First-principles data

SiBr4 adsorbed on amorphous Al2O3 with 7.2 OH per nm², coverage 0.90 per nm², reacted: split into SiOHBr3 (with OH from the surface, unbound) and Br (on Al), 1 Br-Si bond opened; r2SCAN+rVV10 (remark: not checked against measurements; one small patch, and a learned potential made the glass; the surface is metastable, as it has a lower form; other products may be lower); reactive adsorption energy from the gas (negative if exothermic): -1.66 eV
OH adsorbed on β-Si3N4(0001) with 6.0 OH and 6.0 NH per nm², coverage 0.67 per nm², reacted: OH2 (with H from the surface, unbound); r2SCAN+rVV10 (remark: not checked against measurements; the surface is metastable, as it has a lower form; other products may be lower); reactive adsorption energy from the gas (negative if exothermic): -1.19 eV
F2-adsorbed α-cristobalite SiO2 (101) surface, 4.9 single silanol groups/nm², coverage 0.61 per nm², reacted: split into F (on Si) and OHF (with OH from the surface, unbound), 1 F-F bond opened; RPBE-D3//r2SCAN+rVV10 (remark: the same calculation in r2SCAN+rVV10 missed its lab check; other products may be lower); reactive adsorption energy from the gas (negative if exothermic): -1.97 eV
PhSH adsorbed on hydroxylated monoclinic ZrO2(-111), with 4.5 bridging OH per nm², coverage 0.75 per nm², reacted: split into C6H5S (on Zr) and H (on O), 1 S-H bond opened; rev-vdW-DF2//r2SCAN+rVV10 (remark: not checked against measurements; other products may be lower); reactive adsorption energy from the gas (negative if exothermic): -1.32 eV
GaMe3 adsorbed on Mo(110), with half a layer of O in threefold hollows (2×1), coverage 0.89 per nm², reacted: split into GaC2H6 (on O) and CH3 (on Mo), 1 Ga-C bond opened; r2SCAN+rVV10 (remark: not checked against measurements; other products may be lower); reactive adsorption energy from the gas (negative if exothermic): -1.92 eV
O2/C54-TiSi2(001), clean surface, coverage 0.64 per nm², reacted: split into 2 × O (on Si and Ti), 1 O-O bond opened; rev-vdW-DF2 (remark: not checked against measurements; the thin slab distorts; the surface is metastable, as it has a lower form; other products may be lower); reactive adsorption energy from the gas (negative if exothermic): -8.04 eV
HfCp(NMe2)3 adsorbed on bare rutile TiO2(110), coverage 0.87 per nm², reacted: split into HfC9H17N2 (on O and Ti) and C2H6N (on Ti), 1 Hf-N bond opened; HSE06-D3//r2SCAN+rVV10 (remark: not checked against measurements; depends on the slab's thickness; other products may be lower); reactive adsorption energy from the gas (negative if exothermic): -3.20 eV
SiH2(NHtBu)2 adsorbed on Ru(0001), with a quarter layer of O in hcp hollows (2×2), coverage 0.57 per nm², reacted: split into SiC8H20N2 (on O and Ru) and 2 × H (on Ru), 2 Si-H bonds opened; rev-vdW-DF2 (remark: not checked against measurements; other products may be lower); reactive adsorption energy from the gas (negative if exothermic): -3.09 eV